Simulation summary

Within DFT-PBEsol, Hf2Zr6SiCN4 (C2) is found to have a density of states within about 0.4 eV of the Fermi level of 0.518 states/eV per atom and an energy of mixing from HfZr3CN2 and HfZr3SiN2 in the Imm2 structure of -3.727 meV/atom.